| Crystal | Symmetry | Case | Theory | Adsorption energy of whole H2O in r2SCAN [eV] |
|---|---|---|---|---|
| Zr3Cu4Ge2 | P-62m | (11-21) surface | r2SCAN | -1.14 |
| MnCo4 | I4/m | (121) surface plane | r2SCAN | -0.67 |
| Hf11N12 | P-1 | (2-30) surface | r2SCAN | -0.91 |
| RbMo6Se7 | R-3 | (10-11) surface plane | r2SCAN | -0.81 |
| LaZrN2 | R-3m | (10-14) surface plane | r2SCAN | -0.76 |
| CrSi2-type NbGe2 | - | (10-11) surface plane | r2SCAN | -0.25 |
| La4GeAsTe2 | P2/m | (10-1) surface plane | r2SCAN | -0.82 |
| Ti5SiSb2 | I4/mcm | (100) surface plane | r2SCAN | -1.17 |
| AgSn2Sb3 | Cc | (010) surface | r2SCAN | -0.56 |
| Nb2RuB2 | P4/mnc | (101) surface | r2SCAN | -1.00 |
| NpNi4Pt | F-43m | (111) surface plane | r2SCAN | -0.90 |
| NbCo2B4 | Immm | (112) surface plane | r2SCAN | -0.90 |
| Ni5SiB | P4/nbm | (101) surface plane | r2SCAN | -0.69 |
| Ni15Zn4Al | P4/mmm | (115) surface plane | r2SCAN | -0.40 |
| Fe3Ge | Pm-3m | (111) surface plane | r2SCAN | -0.34 |
| Ti4VC5 | I4/mmm | (001) surface plane | r2SCAN | -0.55 |
| Hf3MnN | Cmcm | (130) surface plane | r2SCAN | -0.86 |
| CuNbTe2 | P21/m | (10-1) surface plane | r2SCAN | -0.57 |
| GeNb3Te6 | Pnma | (010) surface plane | r2SCAN | -0.10 |
| MgZr6N | P-1 | (010) surface plane | r2SCAN | -1.03 |
| Mn3Co3Ga2 | R3m | (11-20) surface | r2SCAN | -0.53 |
| Tm5MgIn3 | P63/mcm | (10-10) surface plane | r2SCAN | -1.03 |
| Ga3Se4 | P-43m | (100) surface plane | r2SCAN | -0.69 |
| Ni2Si3 | P63/mmc | (0001) surface plane | r2SCAN | -0.36 |
| Ta4Nb3Co6 | R-3m | (0001) surface plane | r2SCAN | -0.92 |
| Hf4C3 | C2/m | (31-1) surface plane | r2SCAN | -0.93 |
| NbW7 | P4/mmm | (100) surface plane | r2SCAN | -0.85 |
| Hf4ZrN4 | I4/m | (001) surface | r2SCAN | -0.82 |
| Ti3Co20B6 | Fm-3m | (111) surface | r2SCAN | -1.19 |
| CaNiIn2 | Cmcm | (010) surface | r2SCAN | -0.84 |
| Hf3Ge2 | P4/mbm | (001) surface | r2SCAN | -1.19 |
| Ir2VSn | I4/mmm | (112) surface | r2SCAN | -0.75 |